{"formula": "aluminum monoxycarbide (Al2CO)", "sg": "P-6m2", "case": "(11-20) surface plane, 6.9 Å thick film", "xc": "r2SCAN+rVV10", "calculated smallest direct gap [eV]": 2.908}
{"formula": "2H-silicon carbide", "sg": "P63mc", "case": "(11-20) surface plane, 9.2-Å-thick slab passivated with hydrogen", "xc": "MS2", "ionization energy [eV]": 5.3}
{"formula": "alpha-antimony(III) telluride", "case": "Te-site I (3-fold site), substituted fraction x = 1/21", "xc": "r2SCAN+D3(BJ)", "remark": "doubtful: the k-mesh, or the interpolation on it, may be too coarse", "lattice constant c [Å]": 30.84}
{"formula": "TaWN2", "sg": "P3m1", "case": "(11-20) surface, 7.6 Å film", "xc": "r²SCAN", "work function [eV]": 3.6}
{"formula": "geikielite (MgTiO3)", "sg": "R-3", "case": "neutral Ti vacancy, 40-atom cell", "xc": "r²SCAN", "net spin moment of the cell [μB]": 4, "largest spin moment on one atom [μB]": 0.636}
{"formula": "PtTe", "sg": "R-3m", "case": "(11-20) surface plane, 7.9 Å thick film", "xc": "GGA-PBE", "surface energy [J/m2]": 0.7}
{"formula": "indium (In)", "sg": "I-43m", "case": "substitutional Sn atom (site 1 of 4), substituted fraction x = 1/29", "xc": "GGA-PBE", "lattice constant a [Å]": 11.74, "mean distance from the doped site to its 16 nearest neighbours [Å]": 3.639, "change in volume per atom [%]": -0.116}
{"formula": "sodium carbide (NaC)", "sg": "I41/acd", "case": "(110) surface plane, 7.1 Å thick film", "xc": "GGA-PBEsol", "calculated band gap [eV]": 3.3}